DFT results

- barium tantalum oxide Ba2TaO4 (space group I4/mmm), P = 2 GPa: optB88-vdW atomic volume 16.0 Å³/atom
- CaAgZnSi2 (space group I-4m2): DFT (PBEsol) elastic stiffness c33 172.9 GPa, elastic stiffness c44 57.50 GPa, Poisson's ratio (Voigt–Reuss–Hill average) 0.256, longitudinal acoustic velocity (polycrystalline average) 5.486 km/s, transverse elastic wave velocity in the polycrystal 3.142 km/s, Θ_D (elastic) 397.0 K